When MgCd2ZnO4 [Amm2] is calculated with PBE (remark: doubtful: it includes the strain energy of another functional's geometry), the energy of formation is -1.49 eV per atom.

We ran PBE on Sr2HfZrO6 [P4/mmm] and found that its energy of formation is -3.32 eV per atom.

When NdZn2Si2 [I4/mmm] is calculated with PET-OMat-S (machine-learned potential), the energy of formation is -0.38 eV per atom.

We ran MACE-MPA-0 (machine-learned potential) on SrCaHfTaO6 [I-4] and found that its energy of formation is -3.24 eV per atom.

We ran PBEsol on Zr2CN [R-3m] and found that its energy of formation is -1.49 eV per atom.

When SnSi7C4Ge4 [P3m1] is calculated with revTPSS (remark: doubtful: it includes the strain energy of another functional's geometry), the energy of formation is 0.32 eV per atom.

When NaScSe2 [I4_1/amd] is calculated with PET-MAD-S 1.6 (machine-learned potential), the energy of formation is -1.77 eV per atom.

We ran TPSS on Ag2CoIn3Sn2 [Pm] (remark: doubtful: it includes the strain energy of another functional's geometry) and found that its energy of formation is 0.10 eV per atom.

We ran PBE on L21 AuAgZn2 and found that its energy of formation is -0.15 eV per atom.

When ScGaN2 [P3m1] is calculated with PW91, the energy of formation is -1.01 eV per atom.

When HfSiC2 [P3m1] is calculated with AM05 (remark: doubtful: it includes the strain energy of another functional's geometry), the energy of formation is -0.08 eV per atom.

We ran SCAN on Zr2CrB2 [P4/mbm] (moments aligned ferromagnetically) (remark: doubtful: it includes the strain energy of another functional's geometry) and found that its energy of formation is -0.55 eV per atom.

We ran PBEsol on Ni4BC [I422] and found that its energy of formation is 0.04 eV per atom.

We ran r²SCAN on MgCdZn2O4 [Pm] and found that its energy of formation is -1.83 eV per atom.

We ran PET-MAD-S 1.6 (machine-learned potential) on ordered Ga0.75Al0.25N [Cm] (Cm ordering, 29% unlike pairs) and found that its energy of formation is -0.91 eV per atom.

When Ag6CTe [P-6m2] is calculated with TPSS (remark: doubtful: it includes the strain energy of another functional's geometry), the energy of formation is 0.70 eV per atom.